DFT results

When gaseous InH(NH2) (name: amidohydridoindium) is calculated with binary-encounter-Bethe (BEB) theory on Hartree-Fock orbitals with an ωB97M-V threshold (remark: not checked against measurements), the electron-impact ionization rate constant (Maxwellian EEDF, T_e = 2 eV) is 5e-16 m³/s, the electron-impact ionization rate constant (Maxwellian EEDF, T_e = 3 eV) is 2.8e-15 m³/s, the electron-impact ionization rate constant (Maxwellian EEDF, T_e = 5 eV) is 1.4e-14 m³/s and the electron-impact ionization rate constant (Maxwellian EEDF, T_e = 10 eV) is 5.9e-14 m³/s. When gaseous ZnBr (name: zinc monobromide) is calculated with binary-encounter-Bethe (BEB) theory on Hartree-Fock orbitals with an ωB97M-V threshold (remark: not checked against measurements), the electron-impact ionization rate constant (Maxwellian EEDF, T_e = 2 eV) is 3.9e-16 m³/s, the electron-impact ionization rate constant (Maxwellian EEDF, T_e = 3 eV) is 2.7e-15 m³/s, the electron-impact ionization rate constant (Maxwellian EEDF, T_e = 5 eV) is 1.5e-14 m³/s and the electron-impact ionization rate constant (Maxwellian EEDF, T_e = 10 eV) is 6.4e-14 m³/s. When gaseous GeOBr (name: bromooxogermanium) is calculated with binary-encounter-Bethe (BEB) theory on Hartree-Fock orbitals with an ωB97M-V threshold (remark: not checked against measurements; its ionization threshold is unsure), the electron-impact ionization rate constant (Maxwellian EEDF, T_e = 2 eV) is 2.2e-16 m³/s, the electron-impact ionization rate constant (Maxwellian EEDF, T_e = 3 eV) is 1.8e-15 m³/s, the electron-impact ionization rate constant (Maxwellian EEDF, T_e = 5 eV) is 1.2e-14 m³/s and the electron-impact ionization rate constant (Maxwellian EEDF, T_e = 10 eV) is 6e-14 m³/s. When gaseous FeF(CO)2 (name: dicarbonylfluoroiron) is calculated with binary-encounter-Bethe (BEB) theory on Hartree-Fock orbitals with an ωB97M-V threshold (remark: not checked against measurements; Hartree-Fock's electronic state may differ from DFT's; a ground state's spin is unsure), the electron-impact ionization rate constant (Maxwellian EEDF, T_e = 2 eV) is 1.8e-16 m³/s, the electron-impact ionization rate constant (Maxwellian EEDF, T_e = 3 eV) is 1.2e-15 m³/s, the electron-impact ionization rate constant (Maxwellian EEDF, T_e = 5 eV) is 7.2e-15 m³/s and the electron-impact ionization rate constant (Maxwellian EEDF, T_e = 10 eV) is 4.3e-14 m³/s. We ran binary-encounter-Bethe (BEB) theory on Hartree-Fock orbitals with an ωB97M-V threshold on gaseous GaHI (name: hydridoiodogallium) (remark: not checked against measurements) and found that its electron-impact ionization rate constant (Maxwellian EEDF, T_e = 2 eV) is 6.1e-16 m³/s, its electron-impact ionization rate constant (Maxwellian EEDF, T_e = 3 eV) is 4e-15 m³/s, its electron-impact ionization rate constant (Maxwellian EEDF, T_e = 5 eV) is 2.1e-14 m³/s and its electron-impact ionization rate constant (Maxwellian EEDF, T_e = 10 eV) is 8.5e-14 m³/s. When gaseous MoMe3 (name: trimethylmolybdenum) is calculated with binary-encounter-Bethe (BEB) theory on Hartree-Fock orbitals with an ωB97M-V threshold (remark: not checked against measurements; Hartree-Fock's electronic state may differ from DFT's), the electron-impact ionization rate constant (Maxwellian EEDF, T_e = 2 eV) is 5.6e-16 m³/s, the electron-impact ionization rate constant (Maxwellian EEDF, T_e = 3 eV) is 3.8e-15 m³/s, the electron-impact ionization rate constant (Maxwellian EEDF, T_e = 5 eV) is 2.3e-14 m³/s and the electron-impact ionization rate constant (Maxwellian EEDF, T_e = 10 eV) is 1.1e-13 m³/s. We ran binary-encounter-Bethe (BEB) theory on Hartree-Fock orbitals with an ωB97M-V threshold on gaseous Ir(N2) (name: (dinitrogen)iridium) (remark: not checked against measurements; Hartree-Fock's electronic state may differ from DFT's) and found that its electron-impact ionization rate constant (Maxwellian EEDF, T_e = 2 eV) is 5.2e-16 m³/s, its electron-impact ionization rate constant (Maxwellian EEDF, T_e = 3 eV) is 3.3e-15 m³/s, its electron-impact ionization rate constant (Maxwellian EEDF, T_e = 5 eV) is 1.7e-14 m³/s and its electron-impact ionization rate constant (Maxwellian EEDF, T_e = 10 eV) is 7.2e-14 m³/s. When gaseous SiCl2(OSiMe3) (name: dichloro(trimethylsiloxo)silicon) is calculated with binary-encounter-Bethe (BEB) theory on Hartree-Fock orbitals with an ωB97M-V threshold (remark: not checked against measurements), the electron-impact ionization rate constant (Maxwellian EEDF, T_e = 2 eV) is 3.8e-16 m³/s, the electron-impact ionization rate constant (Maxwellian EEDF, T_e = 3 eV) is 3.3e-15 m³/s, the electron-impact ionization rate constant (Maxwellian EEDF, T_e = 5 eV) is 2.4e-14 m³/s and the electron-impact ionization rate constant (Maxwellian EEDF, T_e = 10 eV) is 1.4e-13 m³/s. We ran binary-encounter-Bethe (BEB) theory on Hartree-Fock orbitals with an ωB97M-V threshold on gaseous MoO(NMe2) (name: (dimethylamido)oxomolybdenum) (remark: not checked against measurements; Hartree-Fock's electronic state may differ from DFT's) and found that its electron-impact ionization rate constant (Maxwellian EEDF, T_e = 2 eV) is 6.3e-16 m³/s, its electron-impact ionization rate constant (Maxwellian EEDF, T_e = 3 eV) is 3.7e-15 m³/s, its electron-impact ionization rate constant (Maxwellian EEDF, T_e = 5 eV) is 2e-14 m³/s and its electron-impact ionization rate constant (Maxwellian EEDF, T_e = 10 eV) is 9.3e-14 m³/s. When gaseous GaMe2(OtBu) (name: (tert-butoxo)dimethylgallium) is calculated with binary-encounter-Bethe (BEB) theory on Hartree-Fock orbitals with an ωB97M-V threshold (remark: not checked against measurements), the electron-impact ionization rate constant (Maxwellian EEDF, T_e = 2 eV) is 3.3e-16 m³/s, the electron-impact ionization rate constant (Maxwellian EEDF, T_e = 3 eV) is 3e-15 m³/s, the electron-impact ionization rate constant (Maxwellian EEDF, T_e = 5 eV) is 2.2e-14 m³/s and the electron-impact ionization rate constant (Maxwellian EEDF, T_e = 10 eV) is 1.3e-13 m³/s. When gaseous ZrPhCl3 (name: trichloro(phenyl)zirconium) is calculated with binary-encounter-Bethe (BEB) theory on Hartree-Fock orbitals with an ωB97M-V threshold (remark: not checked against measurements; Hartree-Fock's electronic state may differ from DFT's), the electron-impact ionization rate constant (Maxwellian EEDF, T_e = 2 eV) is 5.6e-16 m³/s, the electron-impact ionization rate constant (Maxwellian EEDF, T_e = 3 eV) is 4.7e-15 m³/s, the electron-impact ionization rate constant (Maxwellian EEDF, T_e = 5 eV) is 3.1e-14 m³/s and the electron-impact ionization rate constant (Maxwellian EEDF, T_e = 10 eV) is 1.7e-13 m³/s. When gaseous Ta(OEt)2 (name: diethoxotantalum) is calculated with binary-encounter-Bethe (BEB) theory on Hartree-Fock orbitals with an ωB97M-V threshold (remark: not checked against measurements; Hartree-Fock's electronic state may differ from DFT's; a ground state's spin is unsure), the electron-impact ionization rate constant (Maxwellian EEDF, T_e = 2 eV) is 1.3e-15 m³/s, the electron-impact ionization rate constant (Maxwellian EEDF, T_e = 3 eV) is 6.8e-15 m³/s, the electron-impact ionization rate constant (Maxwellian EEDF, T_e = 5 eV) is 3.2e-14 m³/s and the electron-impact ionization rate constant (Maxwellian EEDF, T_e = 10 eV) is 1.4e-13 m³/s. We ran binary-encounter-Bethe (BEB) theory on Hartree-Fock orbitals with an ωB97M-V threshold on gaseous Rh(PF3)4 (name: tetrakis(trifluorophosphine)rhodium) (remark: not checked against measurements; Hartree-Fock's electronic state may differ from DFT's) and found that its electron-impact ionization rate constant (Maxwellian EEDF, T_e = 2 eV) is 2.8e-16 m³/s, its electron-impact ionization rate constant (Maxwellian EEDF, T_e = 3 eV) is 2.1e-15 m³/s, its electron-impact ionization rate constant (Maxwellian EEDF, T_e = 5 eV) is 1.5e-14 m³/s and its electron-impact ionization rate constant (Maxwellian EEDF, T_e = 10 eV) is 1e-13 m³/s. We ran binary-encounter-Bethe (BEB) theory on Hartree-Fock orbitals with an ωB97M-V threshold on gaseous BF2Br (name: bromodifluoroborane) (remark: not checked against measurements) and found that its electron-impact ionization rate constant (Maxwellian EEDF, T_e = 2 eV) is 8.5e-17 m³/s, its electron-impact ionization rate constant (Maxwellian EEDF, T_e = 3 eV) is 8.7e-16 m³/s, its electron-impact ionization rate constant (Maxwellian EEDF, T_e = 5 eV) is 6.6e-15 m³/s and its electron-impact ionization rate constant (Maxwellian EEDF, T_e = 10 eV) is 3.9e-14 m³/s. We ran binary-encounter-Bethe (BEB) theory on Hartree-Fock orbitals with an ωB97M-V threshold on gaseous Mo(OEt) (name: ethoxomolybdenum) (remark: not checked against measurements; Hartree-Fock's electronic state may differ from DFT's) and found that its electron-impact ionization rate constant (Maxwellian EEDF, T_e = 2 eV) is 8.2e-16 m³/s, its electron-impact ionization rate constant (Maxwellian EEDF, T_e = 3 eV) is 4.5e-15 m³/s, its electron-impact ionization rate constant (Maxwellian EEDF, T_e = 5 eV) is 2.2e-14 m³/s and its electron-impact ionization rate constant (Maxwellian EEDF, T_e = 10 eV) is 9.8e-14 m³/s. When gaseous IrO2Br (name: bromodioxoiridium) is calculated with binary-encounter-Bethe (BEB) theory on Hartree-Fock orbitals with an ωB97M-V threshold (remark: not checked against measurements; Hartree-Fock's electronic state may differ from DFT's), the electron-impact ionization rate constant (Maxwellian EEDF, T_e = 2 eV) is 1.5e-16 m³/s, the electron-impact ionization rate constant (Maxwellian EEDF, T_e = 3 eV) is 1.4e-15 m³/s, the electron-impact ionization rate constant (Maxwellian EEDF, T_e = 5 eV) is 1.1e-14 m³/s and the electron-impact ionization rate constant (Maxwellian EEDF, T_e = 10 eV) is 6.1e-14 m³/s. We ran binary-encounter-Bethe (BEB) theory on Hartree-Fock orbitals with an ωB97M-V threshold on gaseous Co(CO)2(NO) (name: dicarbonyl(nitrosyl)cobalt) (remark: not checked against measurements; its ionization threshold is unsure; Hartree-Fock's electronic state may differ from DFT's; spin-contaminated) and found that its electron-impact ionization rate constant (Maxwellian EEDF, T_e = 2 eV) is 2.4e-16 m³/s, its electron-impact ionization rate constant (Maxwellian EEDF, T_e = 3 eV) is 1.5e-15 m³/s, its electron-impact ionization rate constant (Maxwellian EEDF, T_e = 5 eV) is 9.2e-15 m³/s and its electron-impact ionization rate constant (Maxwellian EEDF, T_e = 10 eV) is 5.2e-14 m³/s. We ran binary-encounter-Bethe (BEB) theory on Hartree-Fock orbitals with an ωB97M-V threshold on gaseous IrMeF2 (name: difluoro(methyl)iridium) (remark: not checked against measurements; Hartree-Fock's electronic state may differ from DFT's) and found that its electron-impact ionization rate constant (Maxwellian EEDF, T_e = 2 eV) is 1e-16 m³/s, its electron-impact ionization rate constant (Maxwellian EEDF, T_e = 3 eV) is 1e-15 m³/s, its electron-impact ionization rate constant (Maxwellian EEDF, T_e = 5 eV) is 8.1e-15 m³/s and its electron-impact ionization rate constant (Maxwellian EEDF, T_e = 10 eV) is 5.1e-14 m³/s. We ran binary-encounter-Bethe (BEB) theory on Hartree-Fock orbitals with an ωB97M-V threshold on gaseous Si(NH2)(NMe2)3 (name: aminotris(dimethylamino)silane) (remark: not checked against measurements) and found that its electron-impact ionization rate constant (Maxwellian EEDF, T_e = 2 eV) is 8.3e-16 m³/s, its electron-impact ionization rate constant (Maxwellian EEDF, T_e = 3 eV) is 5.8e-15 m³/s, its electron-impact ionization rate constant (Maxwellian EEDF, T_e = 5 eV) is 3.6e-14 m³/s and its electron-impact ionization rate constant (Maxwellian EEDF, T_e = 10 eV) is 1.9e-13 m³/s. We ran binary-encounter-Bethe (BEB) theory on Hartree-Fock orbitals with an ωB97M-V threshold on gaseous P(OEt) (name: ethoxophosphorus) (remark: not checked against measurements) and found that its electron-impact ionization rate constant (Maxwellian EEDF, T_e = 2 eV) is 4e-16 m³/s, its electron-impact ionization rate constant (Maxwellian EEDF, T_e = 3 eV) is 2.5e-15 m³/s, its electron-impact ionization rate constant (Maxwellian EEDF, T_e = 5 eV) is 1.4e-14 m³/s and its electron-impact ionization rate constant (Maxwellian EEDF, T_e = 10 eV) is 7e-14 m³/s. We ran binary-encounter-Bethe (BEB) theory on Hartree-Fock orbitals with an ωB97M-V threshold on gaseous AlBr2I (name: dibromoiodoaluminium) (remark: not checked against measurements) and found that its electron-impact ionization rate constant (Maxwellian EEDF, T_e = 2 eV) is 4.7e-16 m³/s, its electron-impact ionization rate constant (Maxwellian EEDF, T_e = 3 eV) is 4e-15 m³/s, its electron-impact ionization rate constant (Maxwellian EEDF, T_e = 5 eV) is 2.6e-14 m³/s and its electron-impact ionization rate constant (Maxwellian EEDF, T_e = 10 eV) is 1.2e-13 m³/s. When gaseous Se(NEtMe)(OH) (name: (ethylmethylamido)(hydroxo)selenium) is calculated with binary-encounter-Bethe (BEB) theory on Hartree-Fock orbitals with an ωB97M-V threshold (remark: not checked against measurements), the electron-impact ionization rate constant (Maxwellian EEDF, T_e = 2 eV) is 5.1e-16 m³/s, the electron-impact ionization rate constant (Maxwellian EEDF, T_e = 3 eV) is 3.5e-15 m³/s, the electron-impact ionization rate constant (Maxwellian EEDF, T_e = 5 eV) is 2.1e-14 m³/s and the electron-impact ionization rate constant (Maxwellian EEDF, T_e = 10 eV) is 1.1e-13 m³/s. We ran binary-encounter-Bethe (BEB) theory on Hartree-Fock orbitals with an ωB97M-V threshold on gaseous phenol (remark: not checked against measurements) and found that its electron-impact ionization rate constant (Maxwellian EEDF, T_e = 2 eV) is 5.3e-16 m³/s, its electron-impact ionization rate constant (Maxwellian EEDF, T_e = 3 eV) is 3.4e-15 m³/s, its electron-impact ionization rate constant (Maxwellian EEDF, T_e = 5 eV) is 1.9e-14 m³/s and its electron-impact ionization rate constant (Maxwellian EEDF, T_e = 10 eV) is 9.5e-14 m³/s. When gaseous SiH(OH)3 (name: trihydroxysilane) is calculated with binary-encounter-Bethe (BEB) theory on Hartree-Fock orbitals with an ωB97M-V threshold (remark: not checked against measurements; its ionization threshold is unsure), the electron-impact ionization rate constant (Maxwellian EEDF, T_e = 2 eV) is 5.6e-17 m³/s, the electron-impact ionization rate constant (Maxwellian EEDF, T_e = 3 eV) is 6.8e-16 m³/s, the electron-impact ionization rate constant (Maxwellian EEDF, T_e = 5 eV) is 6.2e-15 m³/s and the electron-impact ionization rate constant (Maxwellian EEDF, T_e = 10 eV) is 4.1e-14 m³/s. When gaseous tBuCOOH (name: pivalic acid) is calculated with binary-encounter-Bethe (BEB) theory on Hartree-Fock orbitals with an ωB97M-V threshold (remark: not checked against measurements), the electron-impact ionization rate constant (Maxwellian EEDF, T_e = 2 eV) is 1.4e-16 m³/s, the electron-impact ionization rate constant (Maxwellian EEDF, T_e = 3 eV) is 1.5e-15 m³/s, the electron-impact ionization rate constant (Maxwellian EEDF, T_e = 5 eV) is 1.3e-14 m³/s and the electron-impact ionization rate constant (Maxwellian EEDF, T_e = 10 eV) is 8.1e-14 m³/s. We ran binary-encounter-Bethe (BEB) theory on Hartree-Fock orbitals with an ωB97M-V threshold on gaseous NbCl4(SMe) (name: tetrachloro(methanethiolato)niobium) (remark: not checked against measurements; Hartree-Fock's electronic state may differ from DFT's) and found that its electron-impact ionization rate constant (Maxwellian EEDF, T_e = 2 eV) is 3.9e-16 m³/s, its electron-impact ionization rate constant (Maxwellian EEDF, T_e = 3 eV) is 3.7e-15 m³/s, its electron-impact ionization rate constant (Maxwellian EEDF, T_e = 5 eV) is 2.7e-14 m³/s and its electron-impact ionization rate constant (Maxwellian EEDF, T_e = 10 eV) is 1.5e-13 m³/s. We ran binary-encounter-Bethe (BEB) theory on Hartree-Fock orbitals with an ωB97M-V threshold on gaseous SeHF (name: fluorohydridoselenium) (remark: not checked against measurements) and found that its electron-impact ionization rate constant (Maxwellian EEDF, T_e = 2 eV) is 1.6e-16 m³/s, its electron-impact ionization rate constant (Maxwellian EEDF, T_e = 3 eV) is 1.2e-15 m³/s, its electron-impact ionization rate constant (Maxwellian EEDF, T_e = 5 eV) is 7.2e-15 m³/s and its electron-impact ionization rate constant (Maxwellian EEDF, T_e = 10 eV) is 3.5e-14 m³/s. We ran binary-encounter-Bethe (BEB) theory on Hartree-Fock orbitals with an ωB97M-V threshold on gaseous ReO2Br (name: bromodioxorhenium) (remark: not checked against measurements; Hartree-Fock's electronic state may differ from DFT's) and found that its electron-impact ionization rate constant (Maxwellian EEDF, T_e = 2 eV) is 1.6e-16 m³/s, its electron-impact ionization rate constant (Maxwellian EEDF, T_e = 3 eV) is 1.5e-15 m³/s, its electron-impact ionization rate constant (Maxwellian EEDF, T_e = 5 eV) is 1.1e-14 m³/s and its electron-impact ionization rate constant (Maxwellian EEDF, T_e = 10 eV) is 6.2e-14 m³/s. We ran binary-encounter-Bethe (BEB) theory on Hartree-Fock orbitals with an ωB97M-V threshold on gaseous CrOF4 (name: tetrafluorooxochromium) (remark: not checked against measurements; its ionization threshold is unsure; Hartree-Fock's electronic state may differ from DFT's) and found that its electron-impact ionization rate constant (Maxwellian EEDF, T_e = 2 eV) is 1.4e-17 m³/s, its electron-impact ionization rate constant (Maxwellian EEDF, T_e = 3 eV) is 2.4e-16 m³/s, its electron-impact ionization rate constant (Maxwellian EEDF, T_e = 5 eV) is 3.1e-15 m³/s and its electron-impact ionization rate constant (Maxwellian EEDF, T_e = 10 eV) is 2.7e-14 m³/s. We ran binary-encounter-Bethe (BEB) theory on Hartree-Fock orbitals with an ωB97M-V threshold on gaseous SnH2Et2 (name: diethyldihydridotin) (remark: not checked against measurements) and found that its electron-impact ionization rate constant (Maxwellian EEDF, T_e = 2 eV) is 3.9e-16 m³/s, its electron-impact ionization rate constant (Maxwellian EEDF, T_e = 3 eV) is 3.2e-15 m³/s, its electron-impact ionization rate constant (Maxwellian EEDF, T_e = 5 eV) is 2.1e-14 m³/s and its electron-impact ionization rate constant (Maxwellian EEDF, T_e = 10 eV) is 1.1e-13 m³/s. We ran binary-encounter-Bethe (BEB) theory on Hartree-Fock orbitals with an ωB97M-V threshold on gaseous AlF(OH) (name: fluoro(hydroxo)aluminium) (remark: not checked against measurements) and found that its electron-impact ionization rate constant (Maxwellian EEDF, T_e = 2 eV) is 2e-16 m³/s, its electron-impact ionization rate constant (Maxwellian EEDF, T_e = 3 eV) is 1.2e-15 m³/s, its electron-impact ionization rate constant (Maxwellian EEDF, T_e = 5 eV) is 6.9e-15 m³/s and its electron-impact ionization rate constant (Maxwellian EEDF, T_e = 10 eV) is 3.4e-14 m³/s. We ran binary-encounter-Bethe (BEB) theory on Hartree-Fock orbitals with an ωB97M-V threshold on gaseous ScCl3(CO) (name: carbonyltrichloroscandium) (remark: not checked against measurements; Hartree-Fock's electronic state may differ from DFT's) and found that its electron-impact ionization rate constant (Maxwellian EEDF, T_e = 2 eV) is 2e-16 m³/s, its electron-impact ionization rate constant (Maxwellian EEDF, T_e = 3 eV) is 2.1e-15 m³/s, its electron-impact ionization rate constant (Maxwellian EEDF, T_e = 5 eV) is 1.7e-14 m³/s and its electron-impact ionization rate constant (Maxwellian EEDF, T_e = 10 eV) is 9.5e-14 m³/s.